First-principles data

According to PBEsol, the band of the O-H stretch of hydrogen-bonded OH bonded to Si (one mode per cell) at the reacting site before the step Hf-O-H* + Hf(NMe2)4 → Hf-O-Hf(NMe2)3* + HNMe2 (earlier: HfCl4 binds at O-H and loses Cl as HCl, then H2O replaces the grafted group's Cl with OH, releasing HCl (three times)) on hydroxylated α-cristobalite SiO$_{2}$(101) (single silanols, 4.9 OH/nm²) (cell covering 1.6 square nanometres) (remark: not checked against measurements; rough, from few k-points) has an infrared intensity (per cell, summed over both in-plane directions) of 1700 km/mol.
At the r²SCAN+rVV10 level, the band of the bend of OH bonded to Ga and In (the highest in wavenumber of 3 such; one mode per cell) at the reacting site before the step O-H* + AlMe3 → O-AlMe2* + CH4 on OH-terminated amorphous InGaZnO$_{4}$ (6.9 OH nm⁻²) (cell covering 1.2 square nanometres) (remark: not checked against measurements; one small patch, and a learned potential made the glass) shows an infrared intensity (per cell, field normal to the surface) of 8.2 km/mol.